Calculated properties

According to r2SCAN and HSE06, LaScIrO6 (#163) has an ion-clamped dielectric constant of 5.30, a lattice contribution to the static dielectric constant of 19.4, a refractive index n of 2.30, a linear birefringence of 0.194, a sub-gap reflectivity R of 0.155 and an electronic contribution to the polarizability of 17.6 Å³ per formula unit.
According to r2SCAN+U and HSE06, W(PO4)F (#15) has an ion-clamped dielectric constant of 3.14, a lattice contribution to the static dielectric constant of 4.34, a refractive index n of 1.77, a linear birefringence of 0.079, a sub-gap reflectivity R of 0.078 and an electronic contribution to the polarizability of 9.37 Å³ per formula unit.
According to r2SCAN+rVV10, AlSiTe (#166) has a per-axis rms displacement of Al atoms from equilibrium at 0 K of 0.054 Å, a per-axis rms displacement of Si atoms from equilibrium at 0 K of 0.051 Å and a per-axis rms displacement of Te atoms from equilibrium at 0 K of 0.040 Å.
According to r2SCAN+rVV10, Ba2SiSe4 (#11) (at 600 K) has a frequency at 50% cumulative lattice thermal conductivity of 29 1/cm and a frequency at 90% cumulative lattice thermal conductivity of 109 1/cm.
At the HSE06 + spin-orbit coupling level, Cu2InAlS4 (I-42m) shows a n_i(900 K) of 9.9e+14 per cm³.
When TiS (α) is measured, the thermal conductivity is 4.81 W/(m K). According to r²SCAN, TiS (titanium monosulfide) (#194) (at 300 K) (remark: metallic, and in good metals electrons carry most of the heat; the lattice part leaves out scattering by electrons, so may be too high) has an electronic heat conductivity λ_e at 300 K by the Wiedemann–Franz–Lorenz law of 14 W/m·K, a lattice contribution to the thermal conductivity of 25 W/m·K, a lattice thermal conductivity without isotope scattering of 26 W/m·K, a lattice thermal conductivity κ_L for 100 nm grains of 15 W/m·K, a thermal diffusivity due to phonons of 10 mm²/s, a volumetric heat capacity at constant volume of 2.44 MJ/(m³ K) and a mode-heat-capacity-weighted average anharmonic linewidth as a percentage of frequency of 0.57.
According to r2SCAN+rVV10, GeTeSe (#11) has an average Ge vibrational frequency ω_av of 132 1/cm, an average Te vibrational frequency ω_av of 91 1/cm and an average Se vibrational frequency ω_av of 131 1/cm.
At the r2SCAN+U level, Mn3Cr3O8 (#12) (at 300 K) shows a lattice contribution to the thermal conductivity parallel to a of 22 W/m·K, a lattice thermal conductivity along the b axis of 22 W/m·K and a lattice thermal conductivity along the c axis of 24 W/m·K.